{"compound": "Sn2ZrTiO6", "space_group": "Pmm2", "method": "vdW-DF-C09", "theoretical Eg (direct) [eV]": 1.661}